Computed values

DFT (PBEsol) predicts that monoclinic In2SnGeS4 [P2/m, no. 10] has a mass per unit volume of 5.287 g/cm³, a mean distance to the closest neighbouring atom of 2.743 Å, a cell length a of 6.819 Å, a unit-cell parameter b of 3.911 Å, a cell length c of 6.833 Å and a conventional unit cell angle β of 108.9 deg.
r2SCAN meta-GGA predicts that cubic ScTa2 [Fd-3m, no. 227] has a mass per unit volume of 10.96 g/cm³, a mean distance to the closest neighbouring atom of 2.954 Å, a cell length a of 7.900 Å and a ⟨dNN⟩ (Sc site, 16-fold coordination) of 3.311 Å.